First-principles data

We ran r2SCAN+rVV10 on a neutral Bi atom on As's site in (2×2) reconstruction of clean GaAs(111)B (1.66 nm² cell) and found that its mean length of the Bi atom's bonds to the host (in an adatom's place) is 2.74 Å, its mean length of the Bi atom's bonds to the host (in the top atomic layer (a site that bears an adatom)) is 2.70 Å, its mean nearest-neighbour Bi–host distance at a threefold site of the top atomic layer is 2.68 angstrom, its mean Bi–host bond length with Bi two atomic layers below the topmost layer is 2.66 angstrom and its d̄_Bi-host, fifth atomic layer is 2.65 angstrom.